At the QSGW level, Li7TaO6 (lithium tantalum oxide) (R3) (uniaxially strained by +1.2% along [0001]) shows a calculated band gap of 8.2 eV.
At the DFT (r2SCAN) level, ordered Al0.5Ga0.5 (P-6m2) shows a calculated band gap of 0.0 eV.
At the AM05 level, intermetallic CaLi2In (Fm-3m) shows a calculated band gap of 0.0 eV.
At the DD-RSH-CAM level, Sr2BiSbO6 (R-3) shows a calculated band gap of 4.3 eV.
At the HISS level, Ge3P4 (Fd-3m) shows a calculated band gap of 0.0 eV.
At the r²SCAN+rVV10+SOC level, BeZn3Te4 (P-43m) (+3% biaxial strain in the (001) plane, other dimensions held) shows a calculated band gap of 1.7 eV.
At the PBE0-1/3 level, pseudocubic Si3P4 (P-43m) (+0.75% (110) biaxial strain) shows a calculated band gap of 2.1 eV.
According to hybrid DFT (HSE06), MgSnP2 (magnesium tin phosphide) (I-42d) has a calculated band gap of 2.1 eV.
At the hybrid DFT (HSE06) level, Zn3HgW2O8 (P1) (-1.2% uniaxial strain along [001]) shows a calculated band gap of 1.9 eV.
According to PBEsol+DMFT, K3NbSeTe3 (R3m) has a calculated band gap of 1.2 eV.
According to MGGAC, SrO2 (strontium oxide) (Immm) (lattice parameters set to CaO2 values) has a calculated band gap of 3.1 eV.
At the hybrid DFT (HSE06) level, SnSi2 (tin silicide) (C2/m) shows a calculated band gap of 0.8 eV.